First-principles data

transition-state theory with Eckart tunneling on ωB97M-V//ωB97X-D3(BJ) predicts that the gas-phase proton-transfer reaction Ni(CH₂CHCH₂)₂ + PH₃ → Ni(CH₂CHCH₂)(PH₂) + CH₃CHCH₂ (remark: this method missed its lab check on rates) has a log10 of the reaction probability per collision (100 °C, high-pressure limit) of -17.8, a log10 of the reaction probability per collision (200 °C, high-pressure limit) of -14.9, a log10 of the reaction probability per collision (300 °C, high-pressure limit) of -13.0 and a log10 of the reaction probability per collision (400 °C, high-pressure limit) of -11.6.
transition-state theory with Eckart tunneling on ωB97M-V//ωB97X-D3(BJ) predicts that Rh(acac)(COD) + SiCl₄ → Rh(COD)Cl + SiCl₃OC(CH₃)(CHC(CH₃)(O)) (gas phase) (acac: acetylacetonate, cod: 1,5-cyclooctadiene) (remark: not checked against measurements) has a log10 of the reaction probability per collision (100 °C, high-pressure limit) of -11.5, a log10 of the reaction probability per collision (200 °C, high-pressure limit) of -10.4, a log10 of the reaction probability per collision (300 °C, high-pressure limit) of -9.7 and a log10 of the reaction probability per collision (400 °C, high-pressure limit) of -9.2.
transition-state theory with Eckart tunneling on ωB97M-V//ωB97X-D3(BJ) gives the gas-phase abstraction Ir(EtCp)(CO)2 + Cl → Ir(cyclo[C(CH2CH2)CHCHCHCH])(CO)2 + HCl (remark: not checked against measurements; the pair may be trapped as a complex) a log10 of the reaction probability per collision (100 °C, high-pressure limit) of -1.3, a log10 of the reaction probability per collision (200 °C, high-pressure limit) of -1.6, a log10 of the reaction probability per collision (300 °C, high-pressure limit) of -1.8 and a log10 of the reaction probability per collision (400 °C, high-pressure limit) of -1.9.
transition-state theory with Eckart tunneling on ωB97M-V//ωB97X-D3(BJ) gives the gas-phase proton-transfer reaction Al(C₂H₅)(NH₂)₂ + NH₃ → Al(NH₂)₃ + C₂H₆ (remark: this method missed its lab check on rates) a log10 of the reaction probability per collision (100 °C, high-pressure limit) of -10.1, a log10 of the reaction probability per collision (200 °C, high-pressure limit) of -9.0, a log10 of the reaction probability per collision (300 °C, high-pressure limit) of -8.1 and a log10 of the reaction probability per collision (400 °C, high-pressure limit) of -7.5.
transition-state theory with Eckart tunneling on ωB97M-V//ωB97X-D3(BJ) predicts that the gas-phase proton-transfer reaction Ta(CH₃)₂(NH₂)Cl₂ + NH₃ → Ta(CH₃)(NH₂)₂Cl₂ + CH₄ (remark: this method missed its lab check on rates) has a log10 of the reaction probability per collision (100 °C, high-pressure limit) of -12.6, a log10 of the reaction probability per collision (200 °C, high-pressure limit) of -11.1, a log10 of the reaction probability per collision (300 °C, high-pressure limit) of -10.0 and a log10 of the reaction probability per collision (400 °C, high-pressure limit) of -9.2.
transition-state theory with Eckart tunneling on ωB97M-V//ωB97X-D3(BJ) gives the gas-phase protolysis GaFI2 + HI → GaI3 + HF (remark: this method missed its lab check on rates; overstated, as the saddle lies below the reactants) a log10 of the reaction probability per collision (100 °C, high-pressure limit) of -3.3, a log10 of the reaction probability per collision (200 °C, high-pressure limit) of -3.5, a log10 of the reaction probability per collision (300 °C, high-pressure limit) of -3.6 and a log10 of the reaction probability per collision (400 °C, high-pressure limit) of -3.7.
transition-state theory with Eckart tunneling on ωB97M-V//ωB97X-D3(BJ) predicts that the protolytic ligand substitution of ScCl₃(g) with CH₃C(O)OH(g) that produces Sc(CH₃C(O)O)Cl₂(g) and releases HCl(g) (remark: this method missed its lab check on rates; in ωB97M-V at 300 °C it's limited by collisions, so only an upper bound; overstated, as the saddle lies below the reactants) has a log10 of the reaction probability per collision (100 °C, high-pressure limit) of 0.0, a log10 of the reaction probability per collision (200 °C, high-pressure limit) of 0.0, a log10 of the reaction probability per collision (300 °C, high-pressure limit) of 0.0 and a log10 of the reaction probability per collision (400 °C, high-pressure limit) of -0.1.
transition-state theory with Eckart tunneling on ωB97M-V//ωB97X-D3(BJ) gives the gas-phase reaction MoOF4 + SiCl(OSiH3)3 → MoOClF3 + SiF(OSiH3)3 (second reactant: a molecular model of a chloride; surface modeled: silica) (remark: not checked against measurements) a log10 of the reaction probability per collision (100 °C, high-pressure limit) of -14.9, a log10 of the reaction probability per collision (200 °C, high-pressure limit) of -13.1, a log10 of the reaction probability per collision (300 °C, high-pressure limit) of -11.9 and a log10 of the reaction probability per collision (400 °C, high-pressure limit) of -11.1.